Simulation summary

initially bare Al(100), after adsorbing 12.6 O per nm², 1.27 nm² cell / r²SCAN+rVV10 (remark: a rebuilt layer, which a real surface needn't reach; from a provisional projection) / ICOHP(O-Al), mean for added O bonded to 3 Al -5.40 eV / mean ICOBI per O–Al bond, added O with 3 Al neighbours 0.53